compound  space group  case  method  remark  result
Na2AgTlF6  R3, #146  -  DFT (LDA)  doubtful  harmonic average of the effective mass of holes over crystal directions 6.121 m_e
K2LiAg3V2O8  P-4, #81  +1% biaxial strain in the (001) plane  DFT-PBEsol  -  harmonic average of the effective mass of holes over crystal directions 1.502 m_e; strain energy Es 0.492 meV per atom; mean in-plane stress σ∥ (positive = tensile) 0.553 GPa
MgZn2Cl6  C2/m, #12  -1.5% biaxial strain in the (001) plane  vdW-DF-cx  doubtful  harmonic average of the effective mass of holes over crystal directions 1.091 m_e
GdY3Ga4O12  Pm  -  DFT-r2SCAN  -  harmonic average of the effective mass of holes over crystal directions 1.253 m_e; maximum site-projected spin moment 6.920 μ_B
cyclododecasulfur (sulfur)  -  at 6 GPa  rev-vdW-DF2  -  harmonic average of the effective mass of holes over crystal directions 0.870 m_e
Ca4BiS2Cl  I4/mmm, #139  -  DFT-r2SCAN  -  harmonic average of the effective mass of holes over crystal directions 0.419 m_e; GH 30.46 GPa; Young's modulus (Voigt–Reuss–Hill average) 74.71 GPa; c11 105.3 GPa; c12 17.61 GPa
Ca2CdPSb  Cmc21, #36  -  DFT-r2SCAN  -  harmonic average of the effective mass of holes over crystal directions 0.460 m_e
wolframite-type gallium tantalate  -  +1% biaxial strain in the (010) plane  DFT-r2SCAN  doubtful  harmonic average of the effective mass of holes over crystal directions 2.359 m_e
TaIrCuIn  F-43m, #216  -  vdW-DF-C09  doubtful: the gap is so narrow that the bands may be inverted  harmonic average of the effective mass of holes over crystal directions 0.774 m_e
Pb2MgSe3  Immm, #71  -  EV93  -  harmonic average of the effective mass of holes over crystal directions 0.236 m_e
ordered Mg0.5Hg0.5Te  Pmn21, #31  +0.75% uniaxial strain along [010]  DFT-PBEsol  -  harmonic average of the effective mass of holes over crystal directions 0.179 m_e; strain energy Es 0.186 meV per atom; σ_uniaxial (tensile > 0) 0.261 GPa
yttrium oxychloride (YOCl)  R-3m, #166  -  rev-vdW-DF2  -  harmonic average of the effective mass of holes over crystal directions 2.015 m_e; GH 20.99 GPa; Young's modulus (Voigt–Reuss–Hill average) 53.90 GPa; c11 129.1 GPa; c12 45.66 GPa
NaCaLuH6  P-6, #174  +1.6% biaxial strain in the (11-20) plane, other dimensions held  r2SCAN+rVV10  doubtful  harmonic average of the effective mass of holes over crystal directions 1.343 m_e
C5FeO5  C2/c, #15  at 3 GPa  HSE06+D3  doubtful  harmonic average of the effective mass of holes over crystal directions 5.048 m_e
NaBiSTe  R3m  -  DFT-r2SCAN  doubtful  harmonic average of the effective mass of holes over crystal directions 0.681 m_e
C10H4N4S4  P21/c  -  r2SCAN+D3(BJ)  doubtful  harmonic average of the effective mass of holes over crystal directions 1.142 m_e
LiZnSeH  R-3m, #166  -  DFT (LDA)  doubtful: it relaxed to a cell whose proportions differ from the given one's by over 8%  harmonic average of the effective mass of holes over crystal directions 0.468 m_e
ordered Cd0.8Mg0.2Se  I-4, #82  -  SCAN+rVV10  -  harmonic average of the effective mass of holes over crystal directions 0.292 m_e
lead iodide (PbI2)  -  2D form, +0.5% biaxial strain in its plane  WC  -  harmonic average of the effective mass of holes over crystal directions 1.171 m_e; strain energy Es 0.165 meV per atom; avg. in-plane σ2D (tension > 0) 0.091 N/m
C5N4  R3c, #161  +4.5% shear strain between [1-100] and [11-20]  rev-vdW-DF2  doubtful  harmonic average of the effective mass of holes over crystal directions 2.852 m_e
C10H12P2O4  P-1, #2  -  r2SCAN+D4  -  harmonic average of the effective mass of holes over crystal directions 2.514 m_e
SnSi4O9  C2, #5  at 4.5 GPa  MGGAC  doubtful  harmonic average of the effective mass of holes over crystal directions 2.408 m_e
Ca2ZrSnS6  P21/c, #14  +1.6% biaxial strain in the (001) plane, other dimensions held  DFT-PBEsol  -  harmonic average of the effective mass of holes over crystal directions 0.541 m_e; strain energy Es 5.405 meV per atom; mean in-plane stress σ∥ (positive = tensile) 2.543 GPa
CsCdGaP2  C2/m, #12  -  WC  doubtful  harmonic average of the effective mass of holes over crystal directions 0.836 m_e